Calculated properties

formula  functional  remark  harmonic Gibbs free energy of adsorption at 10 Pa and 200 °C [eV]  harmonic Gibbs free energy of adsorption at 10 Pa and 300 °C [eV]  harmonic Gibbs free energy of adsorption at 10 Pa and 400 °C [eV]
adsorbed AlCl3 on Al/Ru-terminated RuAl(110)  RPBE//rev-vdW-DF2  the same calculation in rev-vdW-DF2 missed its lab check on binding energies  0.03  0.28  0.52
AlHCl2 adsorbed on Al/Cu-terminated η2-CuAl(001) (axes b < c < a)  r²SCAN+rVV10//rev-vdW-DF2  the same calculation in rev-vdW-DF2 missed its lab check on binding energies  -0.93  -0.67  -0.42
Al(C<sub>2</sub>H<sub>5</sub>)<sub>3</sub>* on Al/Cu-terminated θ-CuAl<sub>2</sub>(101)  r²SCAN+rVV10//rev-vdW-DF2  the same calculation in rev-vdW-DF2 missed its lab check on binding energies; some starts fell apart, so it may be short-lived  -0.01  0.27  0.54
NiI<sub>2</sub> on (010)-oriented NiSi with a mixed Ni/Si terminating layer (crystal axes chosen so that b < a < c)  rev-vdW-DF2  this method missed its lab check on binding energies  -3.05  -2.77  -2.49
adsorbed CHCCHCHCCH on Rh(100)  r²SCAN+rVV10//rev-vdW-DF2  the same calculation in rev-vdW-DF2 missed its lab check on binding energies  -5.78  -5.43  -5.10
Al(C2H5)2F adsorbed on Al-terminated NiAl(100)  RPBE//rev-vdW-DF2  the same calculation in rev-vdW-DF2 missed its lab check on binding energies; some starts fell apart, so it may be short-lived  0.34  0.63  0.92
Al(N(CH<sub>3</sub>)<sub>2</sub>)2I adsorbed on the aluminum-terminated (110) face of D0₂₃-type ZrAl<sub>3</sub>  r²SCAN+rVV10//rev-vdW-DF2  the same calculation in rev-vdW-DF2 missed its lab check on binding energies; some starts fell apart, so it may be short-lived  -1.64  -1.31  -0.99
SiH3OCH(CH3)2 adsorbed on Si/Ti-terminated C54-TiSi2(131) (axes a < b < c)  rev-vdW-DF2  this method missed its lab check on binding energies; some starts fell apart, so it may be short-lived  -0.55  -0.26  0.02